r2SCAN meta-GGA run on Ti3Ir4Al8 [Fm-3m] finished: mean Bader basin volume (Ti) = 10.5 Å³, mean Bader basin volume (Ir) = 35.1 Å³, mean Bader basin volume (Al) = 6.3 Å³
r2SCAN+rVV10 run on La2Te [#139] finished: mean Bader basin volume (La) = 28.2 Å³, mean Bader basin volume (Te) = 38.9 Å³
r2SCAN meta-GGA run on CuS5ScSn2 [#36] finished: mean Bader basin volume (Cu) = 13.6 Å³, mean Bader basin volume (Sc) = 10.2 Å³, mean Bader basin volume (Sn) = 20.9 Å³, mean Bader basin volume (S) = 27.1 Å³
r2SCAN meta-GGA run on Mn2Pd5Ga [Pbam] finished: mean Bader basin volume (Mn) = 10.8 Å³, mean Bader basin volume (Pd) = 16.8 Å³, mean Bader basin volume (Ga) = 11.9 Å³
r2SCAN meta-GGA run on Mg5Ni6Sn [#65] finished: mean Bader basin volume (Mg) = 5.4 Å³, mean Bader basin volume (Ni) = 20.3 Å³, mean Bader basin volume (Sn) = 19.2 Å³
r2SCAN meta-GGA run on VCr2Pd9 [P4/mmm] finished: mean Bader basin volume (V) = 10.0 Å³, mean Bader basin volume (Cr) = 10.8 Å³, mean Bader basin volume (Pd) = 16.1 Å³
r2SCAN meta-GGA run on AlInN2 [#26] finished: mean Bader basin volume (In) = 14.5 Å³, mean Bader basin volume (Al) = 4.0 Å³, mean Bader basin volume (N) = 16.3 Å³
r2SCAN+rVV10 run on KYCdSe3 [Cmcm] finished: mean Bader basin volume (K) = 22.0 Å³, mean Bader basin volume (Y) = 15.3 Å³, mean Bader basin volume (Cd) = 19.9 Å³, mean Bader basin volume (Se) = 37.4 Å³
r2SCAN meta-GGA run on Mg2Si10Sr11 [#12] finished: mean Bader basin volume (Sr) = 21.8 Å³, mean Bader basin volume (Mg) = 8.5 Å³, mean Bader basin volume (Si) = 38.2 Å³
r2SCAN meta-GGA run on MgNbPd2 [#123] finished: mean Bader basin volume (Mg) = 5.5 Å³, mean Bader basin volume (Nb) = 14.5 Å³, mean Bader basin volume (Pd) = 21.6 Å³
r2SCAN meta-GGA run on VNi12Sn3 [P4/mmm] finished: mean Bader basin volume (V) = 9.2 Å³, mean Bader basin volume (Ni) = 11.7 Å³, mean Bader basin volume (Sn) = 14.7 Å³
r2SCAN meta-GGA run on Ru2TaZn [#225] finished: mean Bader basin volume (Ta) = 12.8 Å³, mean Bader basin volume (Ru) = 17.1 Å³, mean Bader basin volume (Zn) = 11.0 Å³
r2SCAN meta-GGA run on HIO6Sr2 [#1] finished: mean Bader basin volume (Sr) = 16.8 Å³, mean Bader basin volume (H) = 2.0 Å³, mean Bader basin volume (I) = 8.5 Å³, mean Bader basin volume (O) = 14.7 Å³
r2SCAN meta-GGA run on Ba3InZn [#14] finished: mean Bader basin volume (Ba) = 42.0 Å³, mean Bader basin volume (Zn) = 47.0 Å³, mean Bader basin volume (In) = 49.8 Å³
r2SCAN meta-GGA run on Sc2AlGe2 [P4/mbm] finished: mean Bader basin volume (Sc) = 11.8 Å³, mean Bader basin volume (Al) = 14.6 Å³, mean Bader basin volume (Ge) = 26.3 Å³
r2SCAN+rVV10 run on Rb6Sn2S7 [P212121] finished: mean Bader basin volume (Rb) = 29.2 Å³, mean Bader basin volume (Sn) = 18.4 Å³, mean Bader basin volume (S) = 38.5 Å³